Calculated properties

When HfGe₂TiO₈ (C2/m) ((010) in-plane biaxial strain of +1%) is calculated with GLLB-SC, the conduction-band effective mass is 0.56 m_0. We ran WC on BaCd₂P₂ (P3̄m1) ((112̄0) in-plane biaxial strain of +1%) and found that its conduction-band effective mass is 0.06 m_0. When AgNO₂ (silver nitrite) (Imm2) (under uniaxial strain of +2.4% in the [100] direction, other dimensions fixed) is calculated with r²SCAN+D4, the conduction-band effective mass is 1.73 m_0. When ScAlO₃ (scandium aluminate) (I4/mcm) is calculated with GGA-PBE, the conduction-band effective mass is 1.26 m_0. We ran LDA+U on ZnCl₂ (zinc dichloride) (R3̄m) and found that its conduction-band effective mass is 0.34 m_0. We ran r²SCAN+D3(BJ) on MoSeS (C2/m) (-2% biaxial strain in the (100) plane) (remark: doubtful) and found that its conduction-band effective mass is 0.53 m_0. We ran GGA-PBE on VNi2AlO6 (R3) (remark: doubtful) and found that its conduction-band effective mass is 1.63 m_0. When Sc2InN3 (P-3m1) is calculated with GGA-PBEsol, the conduction-band effective mass is 0.52 m_0. We ran r²SCAN+D3(BJ) on Ga₆PAs₅ (Cm) ((001) in-plane biaxial strain of -2.25%) and found that its conduction-band effective mass is 0.06 m_0. We ran r²SCAN on Pb₃ZrTi₂O₉ (P4/mmm) and found that its conduction-band effective mass is 0.78 m_0. We ran GLLB-SC on Ga₃P₂N (Cc) and found that its conduction-band effective mass is 0.15 m_0. When InGaAl₂O₆ (Cm) (+0.75% [001]/[010] shear strain) is calculated with GGA-PBEsol, the conduction-band effective mass is 0.29 m_0.